First-principles data

Compound; Case; Method; Remark; Internuclear distance r between the attacked silicon and the leaving oxygen [Å]; Si···Br separation of the attacked centre and the guest molecule's Br [Å]; Interatomic distance between the reacting molecule's Br and the migrating H [Å]; Interatomic distance between the departing O and the migrating H [Å]
BPSG (Si28B6P4O75 model, Si:B:P = 14:3:2); reaction Si-O + HBr → Si-Br + H-O of one molecule with one Si-O bond, at one 1.6 Å bond picked for a low product, with the attacked Si bonded to 4 O, and the leaving O to 1 B and 1 Si at an angle of 140° to the bond, in the product; r2SCAN+rVV10; the glass is a bond-switching model; 4.91; 2.18; 3.75; 0.99